Simulation summary

At the r2SCAN+rVV10 level, hexagonal wurtzite ZnO with 4.17% oxygen deficiency in the form of uncompensated vacancies (unstrained single-domain Zn48O46 supercell) (remark: not checked against measurements) shows an elastic stiffness constant C11 of 204 GPa, an elastic stiffness constant C12 of 124 GPa, an elastic stiffness constant C13 of 105 GPa, an elastic stiffness constant C33 of 204 GPa and an elastic stiffness constant C44 of 38 GPa.

According to r2SCAN, wurtzite GaN doped with 4.17% Lu on the cation sites (σ = 0, monodomain, single SQS configuration, Ga46Lu2N48) (remark: not checked against measurements) has an elastic stiffness constant C11 of 344 GPa, an elastic stiffness constant C12 of 131 GPa, an elastic stiffness constant C13 of 100 GPa, an elastic stiffness constant C33 of 370 GPa and an elastic stiffness constant C44 of 92 GPa.

At the r2SCAN+rVV10 level, polar orthorhombic (Pca21) Hf0.5Zr0.5O2 with Zn on 9.38% of the cation sites and compensating vacancies on 4.69% of the O sites (stress-free, one quasi-random Zr15Hf14Zn3O61 cell, single domain, axis 1 the long one and 3 along the polarization as counted from fluorite) (remark: not checked against measurements; linear only in small strains) shows an elastic stiffness constant C11 of 328 GPa, an elastic stiffness constant C22 of 355 GPa, an elastic stiffness constant C33 of 352 GPa, an elastic stiffness constant C23 of 118 GPa, an elastic stiffness constant C13 of 100 GPa and an elastic stiffness constant C12 of 132 GPa.

At the LDA level, wurtzite GaN doped with 33.3% Gd on the cation sites ((0001) film, biaxial strain ε = +2%, one Ga32Gd16N48 quasirandom cell, no domain walls) (remark: not checked against measurements) shows an elastic stiffness constant C11 of 219 GPa, an elastic stiffness constant C12 of 115 GPa, an elastic stiffness constant C13 of 111 GPa, an elastic stiffness constant C33 of 210 GPa and an elastic stiffness constant C44 of 66 GPa.

At the r2SCAN+rVV10 level, wurtzite ZnO with Be on 25% of the cation sites ((0001) film at -2% biaxial strain, one quasi-random Zn36Be12O48 cell, single domain) (remark: not checked against measurements; linear only in small strains) shows an elastic stiffness constant C11 of 256 GPa, an elastic stiffness constant C12 of 146 GPa, an elastic stiffness constant C13 of 121 GPa, an elastic stiffness constant C33 of 275 GPa and an elastic stiffness constant C44 of 47 GPa.

At the r2SCAN+rVV10 level, wurtzite Al0.67Sc0.33N with Be on 2.08% of the cation sites and O on 2.08% of the anion sites (stress-free, one quasi-random Al31Sc16BeN47O cell, single domain) (remark: not checked against measurements) shows an elastic stiffness constant C11 of 303 GPa, an elastic stiffness constant C12 of 145 GPa, an elastic stiffness constant C13 of 129 GPa, an elastic stiffness constant C33 of 204 GPa and an elastic stiffness constant C44 of 101 GPa.

According to r2SCAN+rVV10, wurtzite GaN with Be on 4.17% of the cation sites and Sn on 4.17% of the cation sites (stress-free, one quasi-random Ga44Be2Sn2N48 cell, single domain) (remark: not checked against measurements) has an elastic stiffness constant C11 of 358 GPa, an elastic stiffness constant C12 of 133 GPa, an elastic stiffness constant C13 of 97 GPa, an elastic stiffness constant C33 of 395 GPa and an elastic stiffness constant C44 of 95 GPa.

At the r2SCAN level, polar orthorhombic (Pca21) HfO2 with Sc on 18.8% of the cation sites and compensating vacancies on 4.69% of the O sites (stress-free, one quasi-random Hf26Sc6O61 cell, single domain, axis 1 the long one and 3 along the polarization as counted from fluorite) (remark: not checked against measurements; the polar phase is strongly distorted; a more distorted form of the stress-free polar phase is lower) shows an elastic stiffness constant C11 of 332 GPa, an elastic stiffness constant C22 of 391 GPa, an elastic stiffness constant C33 of 408 GPa, an elastic stiffness constant C23 of 126 GPa, an elastic stiffness constant C13 of 93 GPa and an elastic stiffness constant C12 of 123 GPa.

According to HSE06, wurtzite Zn0.67Mg0.33O doped with 4.17% Ca on the cation sites (σ = 0, monodomain, single SQS configuration, Zn30Mg16Ca2O48) (remark: not checked against measurements) has an elastic stiffness constant C11 of 202 GPa, an elastic stiffness constant C12 of 112 GPa, an elastic stiffness constant C13 of 99 GPa, an elastic stiffness constant C33 of 181 GPa and an elastic stiffness constant C44 of 46 GPa.

At the r2SCAN level, polar orthorhombic (Pca21) Hf0.5Zr0.5O2 with Ge on 6.25% of the cation sites ((001) layer strained biaxially by -1%, random alloy modelled by a single Hf15Zr15Ge2O64 SQS, no domain walls, long axis as 1 and polarization direction as 3, fluorite taken as the nonpolar reference) (remark: not checked against measurements) shows an elastic stiffness constant C11 of 339 GPa, an elastic stiffness constant C22 of 395 GPa, an elastic stiffness constant C33 of 405 GPa, an elastic stiffness constant C23 of 140 GPa, an elastic stiffness constant C13 of 99 GPa and an elastic stiffness constant C12 of 140 GPa.

At the r2SCAN+rVV10 level, w-AlN with 25% Sc on the cation sublattice, ordered as complete columns parallel to c (unstrained single-domain Al36Sc12N48 supercell) shows an elastic stiffness constant C11 of 332 GPa, an elastic stiffness constant C12 of 152 GPa, an elastic stiffness constant C13 of 127 GPa, an elastic stiffness constant C33 of 261 GPa and an elastic stiffness constant C44 of 107 GPa.

At the LDA level, Lu-substituted polar orthorhombic ZrO2 with Lu on 6.25% of cation sites and 1.56% of the O sites vacant to compensate it ((001) layer strained biaxially by -2%, random alloy modelled by a single Zr30Lu2O63 SQS, no domain walls, long axis as 1 and polarization direction as 3, fluorite taken as the nonpolar reference) (remark: not checked against measurements) shows an elastic stiffness constant C11 of 432 GPa, an elastic stiffness constant C22 of 390 GPa, an elastic stiffness constant C33 of 413 GPa, an elastic stiffness constant C23 of 154 GPa, an elastic stiffness constant C13 of 153 GPa and an elastic stiffness constant C12 of 212 GPa.